First-principles data

Q: What does HLE16 give for SrGe2I5Br (space group Cm, No. 8) (remark: doubtful)?
A: The harmonic average of the effective mass of holes over crystal directions is 1.773 mₑ.

Task: estimate the PBEsol result for Ca4Mg6ZnIn3 (space group P1).
Answer: N(E) within ~0.4 eV of EF 0.542 states/eV per atom and enthalpy of mixing ΔH_mix from the C2/m end members Ca2Mg3Zn2 and Ca2Mg3In2 2.126 meV per atom

Task: estimate the r2SCAN+D3(BJ) result for Mo2S2SeTe (space group C2/m).
Answer: volume 20.7 Å³/atom

Task: estimate the r2SCAN result for Cd4S3Te(11-20) surface (space group R3m, No. 160) (8.5 Å film).
Answer: E_vac − E_VBM 5.88 eV

Q: What does PBEsol give for fergusonite YTaO4(110) surface (space group C2/c, No. 15) (9.5 Å film)?
A: The surface formation energy is 1.14 J/m².

Task: estimate the WC result for Hf2FeIn (space group P4/mmm, No. 123).
Answer: N(E) within ~0.2 eV of EF 0.985 states/eV per atom

Task: estimate the MACE-MPA-0 (machine-learned potential) result for PbSn4S5(100) surface (space group I4, No. 79) (18.3 Å film).
Answer: surface formation energy 0.01 J/m²

Q: What does SevenNet-l3i5 (machine-learned potential) give for TaWAs2 (space group Pmn21)?
A: The enthalpy of mixing ΔH_mix from the Pnma end members WAs and TaAs is -43.20 meV per atom.

Q: What does r2SCAN give for the (100) surface of MgSc2Au2 (space group P4/mbm) (11.5 Å film)?
A: The surface formation energy is 1.52 J/m².

Task: estimate the HSE06 result for a neutral cadmium-site vacancy in Cd2HgZnSe4 (space group Amm2, No. 38) (32-atom cell, from the pure elements) (remark: doubtful: it includes the strain energy of another functional's geometry).
Answer: formation energy 4.02 eV

Q: What does r2SCAN give for germanium incorporated on the phosphorus sublattice (site 1 of 4) in In6GaP4As3 (space group P1, No. 1) (1 in 8)?
A: The unit-cell edge length a is 4.176 Å, the lattice constant b is 5.959 Å, the lattice constant c is 15.21 Å, the average bond length at the dopant site (4 nearest neighbors) is 2.565 Å and the ΔV/V (per-atom volumes) is 0.884 %.

Q: What does HSE06 give for Y4Au5In(110) surface (space group P4/mmm, No. 123) (10.0 Å film)?
A: The N(E) within ~0.2 eV of EF is 0.607 states/eV per atom.

Task: estimate the r2SCAN result for FePd2Ni5 (space group C2/m, No. 12).
Answer: theoretical band-gap energy 0.00 eV

Task: estimate the MACE-MPA-0 (machine-learned potential) result for CuCoCl3I (space group P1, No. 1).
Answer: modulus of rigidity (Hill average) 3.97 GPa, Hill Young's modulus EH 9.68 GPa, VRH Poisson's ratio 0.219, polycrystalline longitudinal sound velocity 1.889 km/s, transverse acoustic velocity vT in polycrystalline form 1.133 km/s and Debye temperature derived from elastic moduli 117.8 K

Task: estimate the r2SCAN+SOC result for magnesium incorporated on the aluminum sublattice in L21 TiCu2Al (1 in 8).
Answer: N(E) within ~0.4 eV of EF 0.396 states/eV per atom

Task: estimate the r2SCAN result for LaNi2GeSb (space group P4/nmm).
Answer: formation energy -0.76 eV per atom

Task: estimate the PBEsol result for Ca2Pt3Sn (space group R-3m, No. 166).
Answer: N(E) within ~0.4 eV of EF 0.446 states/eV per atom

Q: What does LDA give for Rb2AuCuTe2(010) surface (space group C2/m, No. 12) (8.1 Å film)?
A: The conduction band minimum below the vacuum level is 3.36 eV.

Task: estimate the r2SCAN+SOC result for TiIrAl2(100) surface (space group I-4m2, No. 119) (9.7 Å film) (remark: doubtful: it includes the strain energy of another functional's geometry).
Answer: surface formation energy 1.98 J/m²

Q: What does r2SCAN give for gold incorporated on the silver sublattice (site 1 of 4) in Ag5Al7 (space group Pm, No. 6) (1 in 10)?
A: The unit-cell edge length a is 6.282 Å, the lattice constant b is 3.864 Å, the lattice constant c is 8.734 Å, the average bond length at the dopant site (12 nearest neighbors) is 2.878 Å and the ΔV/V (per-atom volumes) is 0.054 %.

Q: What does PBEsol give for gallium incorporated on the silicon sublattice in Mn2AlSi (space group P4/mmm, No. 123) (1 in 8)?
A: The unit-cell edge length a is 2.879 Å, the lattice constant c is 5.607 Å, the average bond length at the dopant site (8 nearest neighbors) is 2.440 Å and the ΔV/V (per-atom volumes) is 0.850 %.

Task: estimate the OFR2 result for a neutral antimony self-interstitial in Sr2Ag4SbAs3 (space group P-4m2, No. 115) (30-atom cell, from the pure elements) (remark: doubtful: it includes the strain energy of another functional's geometry).
Answer: formation energy 1.55 eV

Q: What does r2SCAN give for N substituting for O in BaAuO2 (space group P63/mmc) (1 in 16)?
A: The N(E) within ~0.4 eV of EF is 1.104 states/eV per atom.

Task: estimate the r2SCAN result for a neutral nickel-site vacancy (next to 4 Co, 6 Fe and 2 Ni) in Fe4Co3Ni3 (space group Pm, No. 6) (40-atom cell, from the pure elements) (remark: doubtful: the cells may differ in a second way, such as a distortion that only some of them made, so their differences needn't come from the stated change).
Answer: formation energy 1.33 eV

Task: estimate the HSE06 result for a neutral nitrogen-site vacancy (next to 3 In, 2 Sc and 1 Y) in YSc2In3N6 (space group Cm, No. 8) (24-atom cell) (remark: doubtful: the moment doesn't fit the electron count, so bands are partly filled on this k-mesh).
Answer: theoretical largest energy gap near the Fermi level 0.997 eV, theoretical E_LUMO − E_HOMO 0.000 eV, total magnetic moment per cell 0.745 Bohr magnetons and maximum local spin moment 0.073 Bohr magnetons

Q: What does rev-vdW-DF2 give for Cl substituting for S (site 3 of 3) in Ti2Pt2S3Se5 (space group Pm) (8.33% Cl)?
A: The N(E) within ~0.4 eV of EF is 0.351 states/eV per atom.

Task: estimate the HSE06 result for B4AsP3 (space group P-43m, No. 215).
Answer: formation energy -0.39 eV per atom

Task: estimate the LDA result for a neutral germanium-site vacancy (site 1 of 9) in Ge9Si5 (space group Cm, No. 8) (42-atom cell) (remark: doubtful).
Answer: total magnetic moment per cell 0.249 Bohr magnetons and maximum local spin moment 0.022 Bohr magnetons

Task: estimate the PBEsol result for Mg2NiGa3(010) surface (space group Cmcm, No. 63) (8.5 Å film).
Answer: work function 3.94 eV

Task: estimate the AM05 result for Li2CdCoN2 (space group Cm, No. 8).
Answer: N(E) within ~0.4 eV of EF 0.511 states/eV per atom

Task: estimate the r2SCAN+SOC result for Au5Ag(10-10) surface (space group P-62m, No. 189) (12.9 Å film) (remark: doubtful).
Answer: N(E) within ~0.2 eV of EF 0.264 states/eV per atom

Q: What does HSE06 give for MgRh2Zn2(100) surface (space group P4/mbm, No. 127) (10.3 Å film)?
A: The N(E) within ~0.2 eV of EF is 0.271 states/eV per atom.